Calculated properties

When an In atom (bonded to 5 O; 3.88 Å from the defect) at an O vacancy holding one H (charge +1; as H on metal; the missing O was bonded to 2 In and 1 Zn; nearest metals Zn at 1.9 Å, In at 2.2 Å, In at 2.6 Å, Zn at 2.7 Å and In at 3.3 Å) in amorphous In-Zn-O with In:Zn = 5:1 is calculated with LAK on r2SCAN geometries (remark: such values missed their lab check, which had only other elements; a learned potential made the glass; includes a lasting rearrangement of the glass; the sign means little, as η is near 1), the C_Q(¹¹⁵In) is -191 MHz.
We ran DD-RSH-CAM on Pd_i in cubic calcium fluoride (Fm-3m, cubic) (remark: a lower state may be missing; a further charge may be stable; this method missed its lab check) and found that its q_min (lowest stable charge state) is -2 e.
We ran HSE06 ΔSCF on an O atom (bonded to 1 Ga at 1.85 Å, 1 Zn at 2.01 Å and 1 In at 2.13 Å; 3.1 Å from the defect's centre; 4.5 Å into the amorphous InGaZnO4 from the interface) at an O vacancy with added F (charge +1; 1.9 Å into the amorphous InGaZnO4 from the interface) in a stack of amorphous SiO2 on amorphous InGaZnO4 (model 2) (remark: atoms' shifts narrowly missed their lab check; one small model of the interface) and found that its O 1s XPS peak shift toward higher binding energy from the average position inside the amorphous InGaZnO4 before the defect is introduced is 0.16 eV.
We ran DFT-r2SCAN on an O atom (bonded to 2 In and 2 Zn at 2.02 to 2.23 Å) in amorphous In-Ga-Zn oxide (In:Ga:Zn = 5:1:6) (defect-free, quenched sample 7) (remark: such values missed their lab check; a learned potential made the glass) and found that its ¹⁷O C_Q is 3.56 MHz and its EFG asymmetry parameter η is 0.58.
We ran HSE06-D3(BJ)//r2SCAN+rVV10 on the reaction Mg-O-H* + LaCp3 → Mg-O-La(C5H5)2* + CpH (next cycle's ligand exchange; following O-H* + MgCp2 → O-Mg(C5H5)* + CpH and then O-Mg(C5H5)* + H2O → O-Mg(OH)* + CpH; the grafted Mg is bonded to two O and one OH of the surface) on hydroxylated α-cristobalite SiO2(101) (single silanols, 4.9 OH/nm²) (computational cell spanning 1.63 nm^2) (remark: not checked against measurements; the reference surface relaxed to a lower form; the starting fragment isn't quite the equation's) and found that its energy change on reactant adsorption (adsorbed minus separated) is -1.43 eV, its reaction energy from separated reactants to separated products is -1.23 eV, its reaction energy ΔE_r before product desorption, referenced to the separated reactants is -1.51 eV and its energy of desorption of the volatile reaction product is 0.28 eV.
When a Ge dangling bond (backed by two Ge and one Si) near the interface of SiO2 on relaxed Si0.25Ge0.75(001) (0.5 Å into the Si0.25Ge0.75 from interface 2, total charge 0, reaction: Ge• + H2O → Ge-OH + H) is calculated with DFT-HSE06 (remark: one path at one site in one model; the released atom ends up bonded, not free; an end point may not be fully relaxed; not checked against measurements), the energy of the initial state with respect to the neutral dangling bond plus free H2O is -0.11 eV.
When a freestanding 1.48 nm thick membrane with (110) surface orientation, made of cubic OsAl (Pm-3m, cubic) (conduction along [001] at 300 K, 7 atomic planes thick) is calculated with PBEsol on rescaled r2SCAN geometries (remark: not checked against measurements), the Sharvin conductance per unit width with E_F shifted by -0.2 eV is 22.8 G₀/nm, the Sharvin conductance per unit width with E_F shifted by -0.1 eV is 22.5 G₀/nm, the Sharvin conductance per unit width with E_F shifted by +0.1 eV is 21.3 G₀/nm and the Sharvin conductance per unit width with E_F shifted by +0.2 eV is 19.5 G₀/nm.
We ran LDA on r2SCAN+rVV10 geometries on a short-circuited capacitor of tetragonal P4mm PbTiO3(001) with Ni-terminated NiAl(001) electrodes (16 cation-plane slab terminated by TiO2 at the bottom and PbO at the top, NiAl electrodes (CsCl structure type) strained in-plane to the film, abrupt interfaces, single-domain polarization) (remark: not checked against measurements; a band edge may be pinned at the Fermi level; carriers spilled into the film in r2SCAN+rVV10, so barriers and fields reflect a pinned band edge, not the interface) and found that its ΔΦ_Bn (mean of top and bottom interfaces, up minus down polarization) is 0.38 eV.
We ran HSE06 (relaxed in HSE06) on interstitial Cl in non-crystalline In-Zn oxide of metal ratio In:Zn = 2:1 (where at net charge -1 it sits as a chloride ion forming a 2.40 Å Cl–Zn bond plus 2.62 Å and 2.68 Å Cl–In bonds, electron chemical potential at the CBM, referred to (1/2)Cl2) (remark: a learned potential made the glass; not checked against measurements; one site in one model; includes a lasting rearrangement of the glass) and found that its defect formation energy E^f[X^q] for q = -1 is -0.39 eV.
When a free-standing [0001] NW (diameter 1.02 nm) of trigonal ditantalum nitride (P-3m1, trigonal) (30 atoms/cell, cell formula Ta20N10) is calculated with DFT-r2SCAN (remark: not checked against measurements; magnetic here, unlike the bulk, perhaps spuriously), the per-atom excess energy E_exc vs. bulk (0 K) is 0.982 eV per atom and the effective surface energy γ_eff at 0 K (excess energy per nominal area) is 3.01 J m⁻².
We ran ωB97X-D3(BJ) on the product complex of the gas-phase protolysis Nb((CH3)3CN)(N(CH3)2)3 + HI → Nb((CH3)3CN)(N(CH3)2)2I + HN(CH3)2 (singlet) and found that its H–N distance (bond formed in the reaction) is 1.02 Å and its H–N Mayer BO (bond made in the reaction) is 0.93.
We ran DFT-r2SCAN on Re diffusion via vacancies in tetragonal tungsten disilicide (I4/mmm, tetragonal) (substituting for W, as a complex with a vacant W site) (remark: not checked against measurements; may not be converged with the cell's size; a structure wasn't relaxed in its final electronic state) and found that its impurity–vacancy binding energy (positive if attractive) is 0.12 eV.
We ran HSE06 (partly with r2SCAN force constants) + T-matrix and Boltzmann transport on C_Zn in zinc-blende ZnSe (neutral defects at 1e20 cm⁻³) (remark: the same calculation in r2SCAN missed its lab check; from a small supercell, whose images affect the defect strongly) and found that its lattice thermal conductivity κ_L at 200 K is 11.5 W/(m·K), its lattice thermal conductivity κ_L at 400 K is 6.90 W/(m·K) and its lattice thermal conductivity κ_L at 600 K is 4.84 W/(m·K).
We ran DFT-PBEsol on the band of the Si-H stretch of SiH bonded to three Si (mixed with the As-H stretch of AsH2 bonded to Ge; 2 modes per cell) at the reacting site after the step AsH3(g) → AsH2* + H* (at two bonded surface atoms (bare Ge and bare Ge)) on otherwise H-passivated (110) surface of Si (slab model with a cell area of 1.3 nm²) (remark: the product may have lower forms) and found that its harmonic freq. (intensity-weighted avg.) is 2090 cm-1.
When Ga on Al's site next to Zr on Al's site in alpha-Al2O3 (R-3c) (charge +1, atom: Zr with 6 O at 1.99 to 2.14 Å, part of the defect) is calculated with HSE06 ΔSCF on r2SCAN geometries (remark: such values missed their lab check, which had only other elements), the Zr 3d core-level shift with respect to Zr_Al in the +1 charge state is -0.03 eV.
When the (V_O + Sc_Hf) complex in baddeleyite-type hafnia (lowest-energy structure taken separately for each charge) is calculated with DFT-r2SCAN (remark: not checked against measurements), the minimum principal component of the elastic dipole tensor, charge state +1, Fermi level at the valence band maximum (positive for expansion) is -4.7 eV, the elastic dipole P_mid (intermediate eigenvalue, positive for outward expansion of the crystal), charge +1, E_F = VBM is -0.4 eV and the most positive principal value of the elastic dipole tensor for charge state +1, Fermi level pinned at the VBM (positive for an expansive defect) is 2.2 eV.
When interstitial O in amorphous InGaZnO4 (cooled at 270 K/ps) is calculated with DFT-HSE06 (remark: a learned potential made the glass; not checked against measurements; it may sooner change its charge at most sites; a lower hop is often missed), the standard deviation over sites of the lowest single-hop barrier (charge 0, the O-O bond passes to another pair of O) is 0.22 eV.
When the etch step (*Ge)2(*GeF)GeF + Br(g) → (*Ge)2GeBrF + *GeF• (Br• breaking the Ge-Ge dimer bond) on (2×1)-reconstructed Ge(100) carrying one F on every dimer atom (in-plane supercell area: 1.28 nm2) is calculated with r2SCAN+rVV10 (remark: without the halogen atom's spin-orbit coupling), the reaction ZPE change, ΔZPE_rxn (product minus separated reactants) is 0.01 eV.
We ran DFT-HSE06 on an N vacancy plus H close to the interface between HfO2 and the (0001) face of GaN (1.5 Å inside GaN from interface 1, HfO2/GaN on the (0001) Ga face) (remark: one site in one model) and found that its net spin polarization N↑ − N↓ in charge state +1 is 1 μB, its distance from the H atom to its nearest bonded neighbor, Ga, in the +1 charge state is 1.640 Å, its net atomic charge on the H atom from IAO population analysis, charge state +1 is -0.16 e and its maximum Hirshfeld spin moment on a single atom (Ga), charge state +1 is 0.42 μB.
When dissolved Ag in MoC (P-6m2) (rich limits set by the pure elements or spontaneous vacancies, ignoring other compounds) is calculated with RPBE on r2SCAN geometries (remark: the same calculation in r2SCAN missed its lab check; this route is in doubt), the Mo-rich equilibrium activation enthalpy of diffusion via V_C, with its most stable site as the zero of energy is 6.73 eV and the Q (V_C mechanism, equilibrium, C-rich, from the most stable site) is 7.84 eV.
When Co_Ta in B-tantala is calculated with DFT-HSE06 (remark: this method missed its lab check on levels), the emission linewidth at 300 K for hole capture by the -3 charge state is 0.67 eV.
When the reaction TiCpCl3* → TiCpCl2* + Cl* on Si-terminated C54-TiSi2(111) precovered with 8.8 Cl per nm² (1.36 nm² cell) is calculated with rev-vdW-DF2 (remark: this method missed its lab check on clean surfaces' barriers; the layer has a lower arrangement that the search missed; the surface itself rearranges; counts from the reactant's rearranged layer; the top may be too high, as its layer is in a higher form than the reactant's; the search may have missed a lower arrangement of the layer; may include a further rebuilding of the surface; no saddle, and the path may rise further), the E_a,app along the proposed path (gas-phase reactant as reference) is 1.37 eV.
We ran RPBE on r2SCAN geometries on Nb_i in cubic zirconium nitride (Fm-3m, cubic) (remark: not checked against measurements) and found that its heat of solution of Nb from bulk niobium is 9.79 eV.
We ran harmonic transition-state theory on rev-vdW-DF2 on RuCl2(CO)3* → RuCl(CO)3* + Cl* on Ru(0001) already carrying 11.8 × 10¹⁴ Si adatoms/cm² (periodic surface cell of 1.02 square nanometres) (remark: this method missed its lab check on clean surfaces' barriers; the surface itself rearranges; an adsorbed state may be short-lived; it may split as it lands; the layer has a lower arrangement that the search missed; an earlier saddle may be higher; may be too fast, as any rise to the separated fragments isn't counted) and found that its log10 k_f(200 °C) in s⁻¹ is 11.2, its log10 k_f(300 °C) in s⁻¹ is 11.5 and its log10 k_f(400 °C) in s⁻¹ is 11.7.
We ran DFT-PBEsol on wurtzite AlN with Y on 33.3% of the cation sites ((0001) film at -3% biaxial strain, one quasi-random Al32Y16N48 cell, uniform polarization reversal through the layered hexagonal structure) (remark: the same calculation in r2SCAN+rVV10 missed its lab check; real films switch at far lower fields) and found that its homogeneous-switching coercive field from the path's steepest slope, forward is 45.0 MV/cm and its intrinsic coercive field from the maximum slope of the switching path, backward is 45.4 MV/cm.
We ran RPBE on rescaled r2SCAN geometries on C trapped at a vacancy of Si in Pd2Si (P-62m) (the lowest of the inequivalent Si sites, C next to 6 Pd, including the vacancy's formation, C taken from CH4 with release of H2, removed Si referred to the pure element) (remark: not checked against measurements) and found that its solution energy E_sol excluding zero-point energy is 5.58 eV and its energy of solution corrected for zero-point vibrations using r2SCAN frequencies is 4.99 eV.
When a Ga atom (bonded to 4 O; 3.75 Å from the defect) at an O vacancy holding one H (charge +1; as H on metal; the missing O was bonded to 1 In and 2 Ga; nearest metals In at 1.6 Å, Ga at 1.9 Å, Ga at 3.2 Å, In at 3.2 Å and Ga at 3.3 Å) in amorphous In-Ga oxide (In:Ga = 2:1) is calculated with DFT-r2SCAN (remark: not checked against measurements; a learned potential made the glass; includes a lasting rearrangement of the glass; without the cell's charged background, about 0.2 eV higher per unit of positive charge; with the core hole its sign may differ), the Ga 1s binding energy shift without final-state effects, relative to the Ga average in the defect-free film is -0.10 eV and the change in the atom's initial-state Ga 1s binding energy on introducing the defect is -0.36 eV.
When Au on Mg's site in MgZnO2 (Pmc21) (an ordered alloy) is calculated with DFT-r2SCAN, the Q_Bader(Au), q = +2 is 1.11 e, the Q_Bader(Au), q = 0 is 0.61 e and the Q_Bader(Au), q = -1 is 0.25 e.
We ran HSE06 on r2SCAN geometries on an O atom (bonded to 2 Ga and 1 Zn; 3.17 Å from the defect) at an O vacancy (charge +2; the missing O was bonded to 3 Ga; nearest metals Ga at 2.0 Å, Ga at 2.5 Å, Ga at 3.1 Å, Ga at 3.5 Å and Ga at 3.5 Å) in amorphous Ga-Zn-O with Ga:Zn = 2:1 (remark: such values missed their lab check; a learned potential made the glass) and found that its ¹⁷O C_Q is 5.44 MHz.
We ran PBEsol + Kubo-Greenwood on amorphous Ru30Si45N25 (melt-quenched, atoms at rest) (remark: the same calculation in r2SCAN missed its lab check on glasses; the true value may be far higher, owing to localization; glasses richer in Si come out far too low; quenched so fast that a real film may be bonded otherwise; a learned potential made the glass) and found that its resistivity at 0 K is 692 μΩ·cm.
We ran DD-r2SCAN on C on Si's site next to Mg on Si's site in 4H-SiC (P63mc) (in its lowest form at each charge) (remark: not checked against measurements) and found that its relaxation volume ΔV_rel of the -1 charge state, Fermi energy at the valence band edge is -2.2 Å^3, its V_rel (q = -1, E_F = CBM) is -2.7 Å^3, its dE_f/dε_∥ ((001) biaxial strain, tension positive, charge state -1, E_F = E_VBM) is 80 meV/%, its strain derivative of the defect formation energy for uniaxial stress along [100] (tensile strain positive), charge state -1, E_F at the VBM, minimum over defect orientations is 11 meV/% and its max. dE_f/dε over orientations (uniaxial stress ∥ [100], tensile ε > 0, q = -1, E_F = E_VBM) is 58 meV/%.
We ran LDA on r2SCAN+rVV10 geometries on a vacuum-separated Hf0.5Zr0.5O2 (211) slab containing 5 cation planes and constructed from the antipolar orthorhombic structure (space group Pbca) (+1.5% equibiaxial strain, adsorbate-free, plane-by-plane Hf/Zr alternation, hkl relative to a 10.0 × 5.2 × 5.1 Å cell) (remark: not checked against measurements) and found that its parent-crystal energy at the film's strain, referenced to the bulk monoclinic P21/c phase at zero strain is 65.3 meV per cation.